First-principles data

[r²SCAN on HSE06 geometries] sinoite (disilicon dinitride oxide), complex formed by an Al-on-Si substitution and an Al-on-Si substitution, defect charge +1, electron spin 3/2, point symmetry ~C1: summed spin population Σρ(Al) = -0.01 electrons, summed spin population Σρ(N) = 2.76 electrons, summed spin population Σρ(O) = 0.29 electrons, summed spin population Σρ(Si) = -0.03 electrons
[r²SCAN on r²SCAN+rVV10 geometries] clean anatase TiO₂(101) surface, surface Ti atom (bonded to 5 O, and to O of the adsorbate; 0.7 Å below the adsorbate-free surface's top heavy atom) beside intact adsorbed H2O2, adsorbate coverage of 0.86 per nm²: ground-state Bader charge of Ti = 2.30 e, Bader charge on Ti in the core-hole state, including the charge of the hole = 2.10 e
[r²SCAN with HSE06 band edges] GaAl3P4 (P-43m), C on Ga's site, an ordered alloy (remark: a charge may not be stable; this method missed its lab check): (0/+1) defect level above the top of the valence band = 1.62 eV, (0/+1) defect level below the bottom of the conduction band = 0.68 eV, (−1/0) defect level above the top of the valence band = 1.78 eV, (−1/0) defect level below the bottom of the conduction band = 0.52 eV
[rev-vdW-DF2 on r²SCAN+rVV10 geometries] glassy In₂O₃, reaction In-O + H2 → In-H + H-O of one molecule with one In-O bond, single 2.13 Å bond chosen for low E_TS, 5 O around the attacked In and 4 In around the leaving O, whose other bonds make 102°, 112° and 141° with this one (remark: barely checked against measurements; a learned potential made the glass; other bonds change too; probably about 0.2 eV too low, to judge by coupled cluster on molecules; the search is unsure in glasses with a metal; reducing the cations instead may be far more favourable; includes a lasting rearrangement of the glass): relative TS energy ΔE_TS (w.r.t. the gas-phase reactant and guest-free glass) = 1.02 eV
[r2SCAN] Ru_Ni substitution at the CSL Σ5 (210)[001] symmetric tilt boundary in CaF2-structured NiSi₂, Ni substitutional site, 3.0 Å off the boundary plane, 1 solute/1.30 nm² (remark: not checked against measurements): bulk-to-segregation-site energy difference for the solute, substitutional in bulk NiSi₂ as reference (negative = exothermic segregation) = 0.06 eV
[RPBE//r²SCAN+rVV10] otherwise H-terminated Ge(001)-(2×1), reaction SiH2CH3* + H* → SiH2* + CH4(g) (elimination from an adsorbed fragment; the group's CH3 leaves with the other site's H) at neighbouring atoms of two dimers in one row (Ge-SiH2CH3 and Ge-H), 2.56 nm² slab cell (remark: not checked against measurements; a lower path may exist; a spin crossing wasn't calculated; a state with two lone dangling bonds may have a lower, spin-polarized form; other bonds change too; the path's product lies well above the lowest): reverse barrier from the adsorbed products = 1.55 eV
[r2SCAN] gallium(III) arsenide, complex formed by a Cu-on-Ga substitution and an O-on-As substitution, charge -1, C3v symmetry, local vibrational mode: the only one, 2-fold degenerate: harmonic frequency ω = 401 cm^-1, ω_harm (64-site cell, 1 k-point) = 407 cm^-1, harmonic vibrational frequency with ¹⁸O substituted for ¹⁶O at the defect O atom = 380 cm^-1
[rev-vdW-DF2] reaction Ti(CH3CH(CH3)O)4* → Ti(CH3CH(CH3)O)3* + CH3CH(CH3)O* on Si-terminated C54-TiSi2(111) precovered with 3.3 N(CH3)2 per nm², simulation cell of 1.82 nm² in the surface plane (remark: this method missed its lab check on clean surfaces' barriers; only an estimate, as no saddle converged; it binds differently on the clean surface): coverage-induced shift of the transition-state energy from its clean-surface value, both relative to the gas phase = 1.67 eV
[ωB97M-V//ωB97X-D3(BJ)] the gas-phase dissociation La(NH2)(NMe2)2⁺ → La(NMe2)2 + NH2⁺ (remark: not checked against measurements): 0 K dissociation energy = 8.52 eV
[r²SCAN+rVV10 with HSE06 band edges] alpha-arsenic selenide, Pb-on-As substitution, 4e site, 3 × Se at avg. 2.43 Å, most favorable growth limit for this defect, Δμ(Pb) = -1.33 eV, Δμ(As) = -0.34 eV vs. the elements (remark: not checked against measurements): formation energy E_f of the defect with charge +1 for a Fermi level at the top of the valence band = 0.65 eV, formation energy E_f of the defect with charge -1 for a Fermi level at the top of the valence band = 1.55 eV, formation energy ΔE_f with the Fermi level at the center of the bandgap = 0.55 eV
[transition-state theory on r²SCAN+rVV10] glassy TiSi₂O₆, reaction Si-O + NH3 → Si-NH2 + H-O of one molecule with one Si-O bond, one representative site: d(Si–O) = 1.6 Å, attacked Si neighbors 4 O, leaving O neighbors 1 Si + 2 Ti, ∠Si–O–X = 100°, 151° from this bond (remark: not checked against measurements; a learned potential made the glass; other bonds change too; may be several orders of magnitude too high; the search is unsure in glasses with a metal; the attacked bond doesn't fully break; includes a lasting rearrangement of the glass; no tunnelling or back reaction): common logarithm of the rate per bond in s⁻¹ at sorption equilibrium with 1 bar of gas at 25 °C = -24.0
[LDA on r²SCAN+rVV10 geometries] shorted FeCAP made of (001)-oriented Pca21 ZrO₂ and Mo(110) electrodes, 8 cation planes thick, bcc Mo strained to fit the film, abrupt single-domain model, polarization counted from cubic fluorite, with 1/2 N added for each outermost cation at its top interface, at the top electrode (remark: the same calculation in r2SCAN+rVV10 missed its lab check; includes any change in the interface's bonding): switching-induced shift of the electron injection barrier (P away from minus toward the electrode) = 0.58 eV
[LAK with a full core hole on r²SCAN geometries] amorphous ternary oxide containing gallium and zinc in a mole ratio of 1 to 5, O atom (neighbours Ga at 1.85 Å (which has 4 O), Zn at 1.91 Å (4 O), Zn at 2.04 Å (4 O), Zn at 2.09 Å (4 O)), pristine, quenched model 5, 1 eV broadening, energies calibrated against the measured ZnO peak (remark: such values missed their lab check; a learned potential made the glass): leading-edge position of the O K-edge XAS at σ_abs = 0.25 Mb = 532.69 eV, O K-edge XAS centroid (528–548 eV) = 538.64 eV, oxygen K-edge absorption peak energy (1st of 2 peaks) = 535.3 eV, O K-edge XAS peak position (peak 2 of 2) = 537.6 eV
[HSE06] HZO (Pc), complex formed by a C-on-O substitution and a Sc-on-Hf substitution, polar orthorhombic phase, Hf and Zr in alternate (001) planes, charge 0, spin 1/2, on the O site with 2 Hf and 1 Zr at a mean 2.11 Å, about C1 symmetry, nucleus: O with 2 Hf at 2.13 to 2.18 Å and 2 Zr at 2.16 to 2.28 Å, 4.39 Å from the atom with the most spin (remark: this charge is never the stable one): atomic p spin population ρ_p (PAW sphere) = 0.015 electrons
[transition-state theory on r²SCAN+rVV10] glassy Na₂Si₂O₅, reaction Na-O + H2 → Na-H + H-O of one molecule with one Na-O bond, at a representative 2.24 Å Na–O bond, with the attacked Na coordinated by 5 O, and the leaving O by 1 Si and 3 Na at 86°, 116° and 120° to that bond (remark: not checked against measurements; a learned potential made the glass; other bonds change too; the search is unsure in glasses with a metal; rough, as the saddle's unstable mode wasn't resolved; the attacked bond doesn't fully break; no tunnelling or back reaction): base-10 logarithm of the unimolecular rate constant in s⁻¹ for reaction of the pre-reactive complex at 400 °C = 5.9, base-10 logarithm of the unimolecular rate constant in s⁻¹ for reaction of the pre-reactive complex at 900 °C = 8.0
[r²SCAN on HSE06 geometries] 4H-silicon carbide, complex formed by Si on the C site and a Ti-on-Si substitution, 4H, charge state +3, S = 1/2, C(k) and Si(k) sites, approx. Cs symmetry (remark: the ground state is unsure): summed spin population Σρ(C) = 0.17 electrons, summed spin population Σρ(Si) = 0.25 electrons, summed spin population Σρ(Ti) = 0.58 electrons